{"compound": "Y2O3", "system": "Cu hopping between interstitial positions, bixbyite, charge state +1", "method": "RPA+ on HSE06's orbitals", "remark": "The test that the top is a first-order saddle didn't settle; this method missed its lab check", "3D migration barrier [eV]": 0.70}
{"compound": "AlAs", "system": "B hopping between interstitial positions, zinc-blende, charge state -1", "method": "r²SCAN", "3D migration barrier [eV]": 0.43}
{"compound": "SiC", "space_group": "F-43m", "system": "Ge hopping between interstitial positions, 3C, charge state +4", "method": "r²SCAN", "3D migration barrier [eV]": 4.03}
{"compound": "ZnS", "system": "Ti hopping between interstitial positions, zinc-blende, charge state +2, unpaired electrons: 2", "method": "RPA+ on HSE06's orbitals", "remark": "this method missed its lab check", "3D migration barrier [eV]": 1.24}
{"compound": "CaF2", "space_group": "Fm-3m", "system": "N hopping between interstitial positions, fluorite-type, charge state -1, unpaired electrons: 2", "method": "r²SCAN", "3D migration barrier [eV]": 0.60}
{"compound": "InGaZnO4", "system": "N hopping between interstitial positions, ordered crystalline, charge state -1", "method": "RPA+ on HSE06's orbitals", "remark": "this method missed its lab check", "barrier height for migration in the [0 1 0] direction [eV]": 1.07}
{"compound": "In2O3", "space_group": "Ia-3", "system": "diffusion of the Ga_In-V_In complex, bixbyite, charge state -3", "method": "HSE06", "3D migration barrier [eV]": 1.85, "maximum saddle-point energy of jumps in which the solute moves [eV]": 1.49}
{"compound": "Ti", "space_group": "P6_3/mmc", "system": "diffusion of the Mo_Ti-V_Ti complex, hcp", "method": "r²SCAN", "3D migration barrier [eV]": 0.41, "maximum saddle-point energy of jumps in which the solute moves [eV]": 0.41, "Ea for diffusion [eV]": 2.59, "energy of vacancy formation [eV]": 2.34, "solute–vacancy binding energy Eb (Eb > 0 for attraction) [eV]": 0.16, "lab value": "Ti (β, Im-3m): activation energy of diffusion = 2.2246 eV (for Mo, above about 1200 C, radioactive tracer)"}
{"compound": "Al2O3", "system": "Cu hopping between interstitial positions, corundum, charge state +2, unpaired electrons: 1", "method": "RPA+ on r2SCAN's orbitals", "remark": "this method missed its lab check", "3D migration barrier [eV]": 2.24}
{"compound": "HfO2", "system": "Ti hopping between interstitial positions, polar orthorhombic, charge state +4", "method": "HSE06", "remark": "this method missed its lab check", "barrier height for migration in the [0 0 1] direction [eV]": 2.74}
{"compound": "Y3Al5O12", "space_group": "Ia-3d", "system": "Zr migration by the interstitial mechanism, garnet, charge +2", "method": "HSE06", "remark": "At the highest saddle the closed shell isn't the lowest electronic state; If the spin changes on the way, to 2 unpaired electrons, the barrier in r2SCAN could be as low as 1.94 eV; If the spin changes on the way, to 2 unpaired electrons, the barrier in HSE06 could be as low as 2.12 eV", "3D migration barrier [eV]": 2.26}
{"compound": "LiTaO3", "system": "O vacancy hopping, rhombohedral, charge state +2", "method": "RPA+ on r2SCAN's orbitals", "remark": "not checked against measurements", "migration barrier for a nearest-neighbor hop of 2.72 Å [eV]": 0.98}
{"compound": "macedonite (PbTiO3)", "system": "O vacancy hopping, ion charge: -2, path: the easiest", "method": "r2SCAN on a learned potential's paths", "diffusion energy barrier [eV]": 0.69}
{"compound": "ZnTe", "system": "K migration by the interstitial mechanism, zinc-blende, charge +1", "method": "RPA+ on HSE06's orbitals", "remark": "The lowest form's or the saddle's largest moves, in the smaller cell and then in HSE06, add up to over 0.8 Å, so HSE06's value is less sure; this method missed its lab check", "3D migration barrier [eV]": 1.10}
{"compound": "BN", "system": "Mo hopping between interstitial positions, hexagonal, charge state +2, unpaired electrons: 2", "method": "r²SCAN", "remark": "this method missed its lab check", "migration barrier in the (0 0 1) plane [eV]": 1.72}
{"compound": "Si", "space_group": "Fd-3m", "system": "F migration by the interstitial mechanism, diamond-cubic, charge -1", "method": "r²SCAN", "3D migration barrier [eV]": 0.61}